Calculated properties

ωB97M-V/C-PCM//B3LYP-D4 run on hydrolytic Si–N scission by liquid H2O in a SiF3-NHSiH3 cluster representing silicon nitride, 3 further explicit waters, in pure water, associative path (remark: this method missed its lab check; the change with temperature is unreliable; ωB97M-V's Si-N barriers are far below those from measured etch rates) finished: base-10 logarithm of the per-bond Eyring rate (s⁻¹) in neat water at 80 °C = 7.0, base-10 logarithm of the per-bond Eyring rate (s⁻¹) in neat water at 160 °C = 6.7
r²SCAN-D4/SMD//B3LYP-D4 run on Si nitride Si-N scission by H2SO4 (Si(NHSiH3)2F-NHSiH3 cluster, aqueous phase), 3 further explicit waters, etchant at 1 mol/L, its parts already together, associative path (remark: this method missed its lab check; the change with temperature is unreliable; another path, with a much lower barrier, may be taken instead; ωB97M-V's Si-N barriers are far below those from measured etch rates) finished: log₁₀(k_TST/s⁻¹) per bond (80 °C, [preassociated etchant] = 1 M) = 7.5, log₁₀(k_TST/s⁻¹) per bond (160 °C, [preassociated etchant] = 1 M) = 6.7